According to TM, the (100) C2 Ta1 V1 surface (C2/m, No. 12) (19.4 Å slab) (remark: doubtful: it includes the strain energy of another functional's geometry) has a γ_surf of 1.76 J/m².
At the DFT-LDA level, a (010) film of Cd2HgTe3 (about 14 Å thick ({110} on the underlying cubic axes), with S for the outermost Te) shows a valence band maximum below the vacuum level of 5.44 eV.
According to rVV10+SOC, the (100) surface of RuFeSi (Cmcm) (3.8 Å film) has a WF of 5.17 eV.
At the HSE06 hybrid DFT level, the (110) surface of PtCu (Pmc21) (11.4 Å film) shows a WF of 4.90 eV.
According to optB86b-vdW, At2 Cs2 O1 Rb2 (I4/mmm, No. 139) has a calculated min. direct gap of 0.908 eV.
At the r²SCAN-L level, the neutral Hg vacancy (next to 3 Se and 1 Te) in Hg1 Se1 Te1 Zn1 (R3m, No. 160) (32-atom supercell) shows a calculated maximum gap around the Fermi energy of 0.465 eV and a calculated HOMO-LUMO gap of 0.000 eV.
According to r²SCAN+D3(BJ), a two-dimensional crystal of Mg1 O3 Sn2 (Pmmn, No. 59) (2 layers thick) has an electron affinity χ of 2.87 eV.
At the TM level, Al4 La1 Sc1 (F-43m, No. 216) shows an average DOS within approximately ±0.4 eV of the Fermi level of 0.598 states/eV per atom.
At the AM05 level, Ga replacing Zr in Co2 Si2 Zr1 (I4/mmm, No. 139) (1 out of 5) shows an average DOS within approximately ±0.4 eV of the Fermi level of 0.598 states/eV per atom.
According to MACE-MPA-0 (machine-learned potential), the (11-20) ordered Sr0.375Ca0.625 surface (R-3m, No. 166) (10.0 Å slab) has a γ_surf of 0.39 J/m².
According to r2SCAN meta-GGA, Ca2 Ni1 (Cmcm, No. 63) has a lattice constant a of 4.236 Å, a unit-cell edge length b of 19.95 Å, a lattice parameter c of 4.024 Å, a mass density of 2.713 g/cm3, an average nearest-neighbor distance of 2.778 Å and a minimum interatomic distance of 2.295 Å.
According to MS2, the neutral Au vacancy (7-fold site) in Au2 Ba1 Ca2 (Cmc2_1, No. 36) (30-atom supercell) has an average DOS within approximately ±0.4 eV of the Fermi level of 0.715 states/eV per atom.
At the PET-MAD-S 1.6 (machine-learned potential) level, Mg6RhAg2 (P-3m1) shows a GH of 25.69 GPa, a polycrystalline Young's modulus (Hill) of 67.45 GPa, an elastic stiffness constant C11 of 117.9 GPa, an elastic stiffness constant C12 of 46.25 GPa, an elastic stiffness constant C13 of 20.31 GPa and an elastic stiffness constant C33 of 131.5 GPa.
According to r2SCAN meta-GGA, Ga1 O4 Sc1 Zn1 (R3m, No. 160) has a lattice constant a of 3.282 Å and a lattice parameter c of 25.56 Å.
At the r²SCAN+D3(BJ) level, Bi replacing Ti (site 5 of 6) in Magnéli phase Ti6O11 (1 out of 12) shows an average DOS within approximately ±0.4 eV of the Fermi level of 0.363 states/eV per atom, a spin polarisation near the Fermi level of 47.73 %, a total spin moment per cell of 2.975 μB and a largest single-site spin moment (m_max) of 0.483 μB.
At the DFT-LDA level, Ca5 Mg1 (P4/mmm, No. 123) shows an E_form of -0.04 eV per atom.
According to GGA-PBEsol, the neutral Ba vacancy (5-fold site) in At1 Ba2 F1 O1 (C2/m, No. 12) (30-atom supercell) has a total spin moment per cell of 1.968 μB and a largest single-site spin moment (m_max) of 0.560 μB.
According to HSE06 hybrid DFT, a (110) slab of Cr1 Mo1 (around 10 Å in thickness) has a WF of 4.75 eV.
At the TPSS level, Ge6 Ta1 Zr2 (C222, No. 21) (remark: doubtful: it includes the strain energy of another functional's geometry) shows a mixing energy relative to ZrGe2 and TaGe2 in the P6222 structure of -9.624 meV/atom.
At the PBEsol+DMFT level, the (11-20) Fe1 Ni3 Pt3 surface (R3m, No. 160) (4.0 Å slab) shows a largest persistent d-electron local moment in the paramagnet of 2.881 μB and a largest equal-time local magnetic moment of any d shell of 2.999 μB.
According to GGA-PBEsol, ordered Cd0.25Hg0.75Te (I-42m, No. 121) has an E_form of -0.20 eV per atom.
According to DD-r²SCANH, Se substituting for O in O1-NiO2 (P-3m1) (1 in 18) has a calculated maximum gap around the Fermi energy of 1.305 eV and a calculated HOMO-LUMO gap of 1.305 eV.
According to HISS, the (010) N2 Nb1 O1 Y1 surface (Pmc2_1, No. 26) (18.5 Å slab) (remark: doubtful: it includes the strain energy of another functional's geometry) has a γ_surf of 0.98 J/m².
According to HSE06 hybrid DFT, the (100) H4 Pd1 Rb2 surface (P4_2/mnm, No. 136) (14.5 Å slab) has a valence band maximum below the vacuum level of 5.18 eV.
According to DFT-LDA, the (100) Ir1 Si3 U1 surface (I4mm, No. 107) (4.1 Å slab) has an average DOS within approximately ±0.2 eV of the Fermi level of 1.683 states/eV per atom, a spin polarisation near the Fermi level of 70.42 % and a largest single-site spin moment (m_max) of 1.658 μB.
At the r2SCAN meta-GGA level, Cu1 Pd1 Sc1 Sn1 (F-43m, No. 216) shows an atomic volume of 16.9 Å3/atom.
At the LDA (VWN) level, B19 WIr (Pmma, No. 51) shows an average DOS within approximately ±0.2 eV of the Fermi level of 0.621 states/eV per atom and an average Fermi velocity of 5.826 10⁵ m/s.
According to r2SCAN meta-GGA, Pd replacing Pt (next to 2 Ga, 8 Pt and 2 Y) in Ga1 Pt6 Y1 (P4/mmm, No. 123) (1 out of 24) has an average DOS within approximately ±0.4 eV of the Fermi level of 0.578 states/eV per atom.
According to HSE06 hybrid DFT, the (100) Cs4 O4 Rh1 surface (I4/m, No. 87) (4.3 Å slab) (remark: not the ground state) has a γ_surf of 0.28 J/m².
According to MACE-MPA-0 (machine-learned potential), Ni replacing Al in zincblende AlN (1 out of 27) has a substitutional energy of 5.22 eV.
At the r²SCAN+D3(BJ) level, Cs2 Pd1 Se2 (Pbam, No. 55) shows an atomic volume of 32.0 Å3/atom.
According to r2SCAN meta-GGA, a (110) slab of Ca1 In4 Zn1 (thickness t ≈ 13 Å (ordered-cell indices)) has a WF of 3.64 eV.